[DFT-r2SCAN] Ba2 Bi1 Nb1 O6 (space group No. 12): E_f = -2.70 eV/atom
[PET-OMat-S (machine-learned potential)] Ag3 Rb3 Sb2 (space group No. 166): lowest zone-centre optic mode frequency (negative when imaginary) = 32.15 cm-1
[DFT-PBEsol] YSc2In2N5 (space group R-3m), -0.75% biaxial strain in the (0001) plane: calculated E_g^dir = 1.700 eV
[r2SCAN+D3(BJ)] S4 Se2 Ti2 Zr1 (space group No. 156), +0.5% (0001) biaxial strain: a-axis length = 3.561 angstrom, unit-cell edge length c = 17.51 angstrom, density = 4.087 g/cm^3, average nearest-neighbor distance = 2.500 angstrom, shortest S–neighbor distance in the first coordination shell = 2.427 angstrom, distance from sulfur to the furthest atom in its first coordination sphere = 2.525 angstrom
[r2SCAN+D3(BJ)] Ba2V2O7 (space group C2/m): one-third of the trace of the high-frequency dielectric tensor = 3.338, long-wavelength index of refraction (isotropic average) = 1.827
[DFT-PBEsol] CsKSe (space group R-3m) (remark: doubtful): directionally averaged hole effective mass (harmonic mean) = 3.020 m0
[DFT-PBEsol] Mg5 S1 Se1 Te3 (space group No. 160), +1.6% axial strain in the [0001] direction: calculated E_g^dir = 1.503 eV
[PET-OMat-S (machine-learned potential)] KLi2Sb (space group R3m): G_H = 9.47 GPa, aggregate Young's modulus Y (VRH) = 23.77 GPa, elastic constant C11 = 52.31 GPa, elastic constant C12 = 8.44 GPa, elastic constant C13 = 0.56 GPa, elastic constant C33 = 29.68 GPa